Within r2SCAN, an O atom (bonded to 2 In and 1 Ga; 3.02 Å from the defect) at interstitial H (charge -1; as a hydroxyl; nearest metals Ga at 2.4 Å, Ga at 2.4 Å, Zn at 2.6 Å, Zn at 3.1 Å and Zn at 3.1 Å) in non-crystalline InGaZnO4 (remark: such values missed their lab check; a learned potential made the glass; metals trap two of the electrons, and in HSE06 such forms are almost never as stable as charge +1; includes a lasting rearrangement of the glass) is found to have a ¹⁷O C_Q of 5.33 MHz and a η (EFG) of 0.56.
Within LAK on r²SCAN geometries, an O atom (bonded to 3 In and 1 Zn; 3.94 Å from the defect) at interstitial H (charge +1; as a hydroxyl; nearest metals Zn at 2.4 Å, Zn at 2.4 Å, Zn at 2.6 Å, Zn at 2.7 Å and Zn at 2.7 Å) in amorphous In-Zn mixed oxide with a molar In-to-Zn ratio of 1:5 (remark: such values missed their lab check; a learned potential made the glass) is found to have a ¹⁷O C_Q of 3.13 MHz.
An O atom (bonded to 2 In and 2 Zn; 3.45 Å from the defect) at interstitial H (charge -1; as H on metal; nearest metals Ga at 1.5 Å, Zn at 2.5 Å, In at 2.5 Å, Ga at 3.0 Å and Zn at 3.4 Å) in amorphous mixed oxide of indium, gallium and zinc in the atomic proportions 1:3:2 was studied in HSE06 on r²SCAN geometries (remark: such values missed their lab check; a learned potential made the glass; usually not the lowest form at this charge; the sign means little, as η is near 1), where its ¹⁷O C_Q equals -2.25 MHz.
Within LAK on r²SCAN geometries, an O atom (bonded to 3 In and 1 Zn; 3.18 Å from the defect) at an O vacancy holding one H (charge +1; as H on metal; the missing O was bonded to 3 In and 1 Zn; nearest metals Zn at 1.9 Å, In at 2.2 Å, In at 2.6 Å, In at 2.7 Å and Zn at 2.7 Å) in amorphous In-Zn mixed oxide with a molar In-to-Zn ratio of 1:1 (remark: such values missed their lab check; a learned potential made the glass; the sign means little, as η is near 1) is found to have a ¹⁷O C_Q of 1.87 MHz.
Within r2SCAN, an O atom (bonded to 2 In, 1 Ga and 1 Zn at 1.87 to 2.45 Å) in amorphous In-Ga-Zn oxide (In:Ga:Zn = 3:1:2) (defect-free, quenched sample 7) (remark: such values missed their lab check; a learned potential made the glass) is found to have a ¹⁷O C_Q of -2.97 MHz and a η (EFG) of 0.49.
An O atom (bonded to 3 In at 2.10 to 2.19 Å) in non-crystalline In2O3 (no defects, quench #4) was studied in HSE06 on r²SCAN geometries (remark: such values missed their lab check; a learned potential made the glass), where its ¹⁷O C_Q equals 4.90 MHz.
An O atom (bonded to 2 In and 1 Zn at 1.93 to 2.14 Å) in amorphous In-Zn mixed oxide with a molar In-to-Zn ratio of 1:3 (no defects, quench #2) was studied in r²SCAN with semicore states (remark: such values missed their lab check; a learned potential made the glass), where its ¹⁷O C_Q equals 4.66 MHz.
Within r2SCAN, an O atom (bonded to 1 Ga and 2 Zn; 3.52 Å from the defect) at an O vacancy (charge +2; the missing O was bonded to 1 Ga and 3 Zn; nearest metals Zn at 2.2 Å, Zn at 2.4 Å, Ga at 2.7 Å, Zn at 2.9 Å and In at 3.5 Å) in amorphous In-Ga-Zn oxide (In:Ga:Zn = 1:2:1) (remark: such values missed their lab check; a learned potential made the glass) is found to have a ¹⁷O C_Q of 4.63 MHz and a η (EFG) of 0.16.
Within r2SCAN, an O atom (bonded to 4 Zn at 1.93 to 2.02 Å) in amorphous Ga-Zn mixed oxide with a molar Ga-to-Zn ratio of 1:5 (no defects, quench #1) (remark: such values missed their lab check; a learned potential made the glass) is found to have a ¹⁷O C_Q of 1.67 MHz and a η (EFG) of 0.30.
Within LAK on r²SCAN geometries, an O atom (bonded to 2 In and 1 Ga; to 2 In, 1 Ga and 1 Zn without the defect; 2.67 Å from the defect) at an O vacancy holding two H (charge 0; as two H on metals; the missing O was bonded to 2 In, 1 Ga and 1 Zn; nearest metals Ga at 2.0 Å, In at 2.4 Å, Zn at 2.4 Å, In at 2.5 Å and In at 3.2 Å) in amorphous mixed oxide of indium, gallium and zinc in the atomic proportions 4:1:1 (remark: such values missed their lab check; a learned potential made the glass) is found to have a ¹⁷O C_Q of 5.33 MHz.